Calculated properties

| Crystal | System | Method | Remark | Result |
|---|---|---|---|---|
| amorphous InGaZnO4 (cooled at 270 K/ps) | Zn atom (bonded to 4 O; 2.00 Å from the defect) at an O vacancy (charge +2; the missing O was bonded to 2 In and 1 Zn; nearest metals Zn at 2.0 Å, In at 2.5 Å, In at 2.6 Å, Zn at 2.8 Å and Zn at 3.0 Å) | DFT (r2SCAN) | such values missed their lab check; a learned potential made the glass; includes a lasting rearrangement of the glass | ⁶⁷Zn quadrupole coupling constant (C_Q) 12.3 MHz; electric field gradient asymmetry parameter 0.58 |
| amorphous In-Zn oxide (In:Zn = 1:1) | Zn atom (bonded to 5 O at 1.93 to 2.27 Å), defect-free, quenched sample 3 | HSE06 on r2SCAN geometries | such values missed their lab check; a learned potential made the glass | ⁶⁷Zn quadrupole coupling constant (C_Q) -10.4 MHz |
| In-Ga-Zn oxide (amorphous, 2:1:2 metal atomic ratio) | Zn atom (bonded to 5 O; to 4 O without the defect; 3.77 Å from the defect) at interstitial H (charge -1; as a hydroxyl; nearest metals Zn at 2.3 Å, In at 2.5 Å, Zn at 2.5 Å, In at 2.6 Å and Ga at 2.7 Å) | DFT (r2SCAN) | such values missed their lab check; a learned potential made the glass; it may ionize in a larger cell; metals trap two of the electrons, and in HSE06 such forms are almost never as stable as charge +1; includes a lasting rearrangement of the glass | ⁶⁷Zn quadrupole coupling constant (C_Q) -15.5 MHz; electric field gradient asymmetry parameter 0.42 |
| amorphous In-Ga-Zn oxide (In:Ga:Zn = 3:1:2) | Zn atom (bonded to 4 O; 3.03 Å from the defect) at an O vacancy (charge +2; the missing O was bonded to 1 In, 1 Ga and 2 Zn; nearest metals Ga at 1.9 Å, In at 2.4 Å, Zn at 2.4 Å, Zn at 2.9 Å and Zn at 3.0 Å) | HSE06 on r2SCAN geometries | such values missed their lab check; a learned potential made the glass; includes a lasting rearrangement of the glass | ⁶⁷Zn quadrupole coupling constant (C_Q) 25.2 MHz |